Calculated properties

With r2SCAN+rVV10, we obtain for the thallium zinc tin selenide Tl2ZnSnSe4 in I-42m, tetragonal a nearest neighbours (Zn–Se) of 2.50 Å, a nearest neighbours (Sn–Se) of 2.55 Å and a nearest neighbours (Tl–Tl) of 3.30 Å. Calculations on the tantalum iron phosphide TaFeP in Pnma, orthorhombic with DFT-r2SCAN yield a resistivity times mean free path along worst axis of 48.3 ×10⁻¹⁶ Ω m². Calculations on C18H16N2O2S2 in P-1, triclinic with DFT-HSE06 yield a computed band gap of 3.75 eV. With DFT-r2SCAN, we obtain for Ir6Zn5Ga intermetallic in Immm, orthorhombic a states at Fermi level with spin-orbit coupling of 0.50 per eV per atom. Calculations on BaGd2O4 in Pnma with DFT-r2SCAN yield an elastic constant (C11) of 169 GPa, an elastic constant (C12) of 71.4 GPa, an elastic constant (C13) of 71.8 GPa, an elastic constant (C22) of 246 GPa, an elastic constant (C23) of 86.2 GPa and an elastic constant (C33) of 192 GPa. Calculations on Zr3Fe4Ge2 in P-62m with DFT-r2SCAN yield a quadrupole coupling size (Ge) of 7.07 MHz and a highest NQR line (Ge) of 1.17 MHz. Calculations on Sc2RuGeSi in C2/m, monoclinic with DFT-r2SCAN yield an elastic constant (C46) of -2.3 GPa. Calculations on ScMnCu4Ga2 intermetallic in P4/mmm, tetragonal with DFT-r2SCAN yield an interband ε2 (0.5 eV) of 26, an interband ε2 (0.75 eV) of 24, an interband ε2 (1 eV) of 24, an interband ε2 (1.25 eV) of 26, an interband ε2 (1.5 eV) of 29 and an interband ε2 (2 eV) of 15. With DFT-r2SCAN, we obtain for ZnAl2(SeO3)4 in Pc, monoclinic a field gradient Vzz (Zn) of 4.62 ×10²¹ V/m², a field gradient's asymmetry (Zn) of 0.76, a quadrupole coupling size (Zn) of 13.6 MHz and a highest NQR line (Zn) of 3.75 MHz. With DFT-r2SCAN, we obtain for IrCuGa2 intermetallic in Cmme, orthorhombic an electrons per atom (filled shells, Ga 4p) of 2.3 and a band centre from the Fermi level (filled shells, Ga 4p) of -5.25 eV. Calculations on C16H19FO in P21, monoclinic with r2SCAN+rVV10 shifted to the HSE06 gap yield an onset of direct absorption at 1 per μm of 4.85 eV, a computed onset above band gap of 0.05 eV, an onset of direct absorption at 10 per μm of 5.65 eV, a direct absorption at 589 nm of 0.00 per μm and an efficiency of an ideal solar cell 0.5 μm thick by direct absorption of 0.0 %. With r2SCAN+rVV10, we obtain for Hg3PaSe2Br6 in C2/m, monoclinic a formation energy of -0.89 eV per atom. Calculations on the lanthanum actinium niobium oxide LaAcNb2O8 in I-4, tetragonal with DFT-r2SCAN yield a mean Bader basin volume (La) of 17.9 Å³, a mean Bader basin volume (Ac) of 20.3 Å³, a mean Bader basin volume (Nb) of 10.4 Å³ and a mean Bader basin volume (O) of 14.7 Å³. Calculations on VCuZn intermetallic in Cmme, orthorhombic with DFT-r2SCAN yield a resistivity times mean free path along worst axis of 16.0 ×10⁻¹⁶ Ω m². With r2SCAN + spin-orbit coupling, we obtain for WFeNiIr intermetallic in I-4m2, tetragonal a magnetic anisotropy constant of 4.96 MJ/m³, a magnetic anisotropy energy of 1.6 meV per magnetic atom, a magnetic anisotropy field of 21 T, a magnetic hardness parameter of 4.16, a bound on the energy product of 72 kJ/m³ and a spin magnetisation of 0.60 T. Calculations on SrCa in P4/mmm with DFT-r2SCAN yield an elastic constant (C11) of 26.1 GPa, an elastic constant (C12) of 3.8 GPa, an elastic constant (C13) of 12.7 GPa, an elastic constant (C33) of 18.5 GPa, an elastic constant (C44) of 11.7 GPa and an elastic constant (C66) of 3.0 GPa.